Calculations on K$_{2}$SeS$_{2}$ in #36 with PBE+D4 (remark: doubtful: it includes the strain energy of another functional's geometry) yield an excess enthalpy over a mechanical mixture of Cmc21 K$_{2}$S$_{3}$ and Cmc21 K$_{2}$Se$_{3}$ of -4.785 meV/atom.